First-principles data

the gas-phase protolysis Pt(NH2)3F3 + NH3 → Pt(NH2)4F2 + HF by ωB97X-D3(BJ) (remark: spin-contaminated) -> S(TS) − S(separated reactants) at 298 K and 1 bar on the singlet spin surface -178.5 J/(mol K), zero-point energy of the singlet transition state relative to the separated reactants 20.4 kJ/mol